Computed values

ordered BeSiAs$_{1.5}$P$_{0.5}$ in C2, no. 5, (30$\bar{1}$)-oriented surface by r2SCAN meta-GGA => specific surface energy 1.08 J m-2
CsCoGe$_2$O$_6$ in P$\bar{3}$1m, no. 162, temperature: 300 by r2SCAN+U => average lattice thermal conductivity of the isotopically pure crystal at 300 K (BTE, r2SCAN+U) 14.25 W/m·K, 4-phonon to total scattering rate ratio τ$_{4ph}$⁻¹/τ$_{tot}$⁻¹ for heat-carrying modes (phonon BTE, r2SCAN+U, 300 K) 6.3 %, r2SCAN+U BTE phonon MFP at 50% thermal conductivity accumulation at 300 K 30.8 nm
Rh3GaPb2 in P6/mmm by r2SCAN meta-GGA => formation enthalpy -0.15 eV per atom
Ta$_2$SiTe$_4$ in P2$_1$/c, no. 14 by r2SCAN+rVV10 => theoretical density 8.22 g/cm^3, energy relative to competing phases -19 meV atom⁻¹, energy of cohesion 4.95 eV per atom
ScZrSbTe in Pmma by r2SCAN+rVV10 => theoretical density 6.34 g/cm^3, energy relative to competing phases 88 meV atom⁻¹, energy of cohesion 4.94 eV per atom, N(E$_F$) 0.67 per eV per atom
ZnB2O4 in I-4, No. 82 by r2SCAN meta-GGA => direction-averaged CLTE at 300 K (full QHA with r2SCAN) 4.0 ×10⁻⁶ K⁻¹, proportion of the positive part of the thermal expansion coefficient α at 300 K cancelled by phonons with Grüneisen parameter γ < 0, from the r2SCAN functional 2 %
ordered Cd$_{0.5}$Zn$_{0.5}$Sb$_2$ in P2$_1$2$_1$2$_1$, no. 19 by HSE06 hybrid DFT => calculated smallest valence-to-conduction band separation at the same k-point 1.23 eV
ZnAl$_2$SnN$_4$ in I$\bar{4}$2m, no. 121, (102)-oriented surface by r2SCAN meta-GGA => specific surface energy 2.11 J m-2
ordered Cs$_{0.5}$Li$_{0.5}$GaSCl$_2$ in C2/c, no. 15 by HSE06 hybrid DFT => calculated E$_g$ 4.76 eV
IrTeSe in Pnma, no. 62 by r2SCAN+rVV10 => incompressibility 104 GPa
Cs$_2$ZnTiO$_4$ in I$\bar{4}$, no. 82 by r2SCAN meta-GGA => r2SCAN-calculated ε$_{inf}$ 3.41
La$_4$O$_5$ in I4/m, no. 87 by DFT (PBEsol) => incompressibility 109 GPa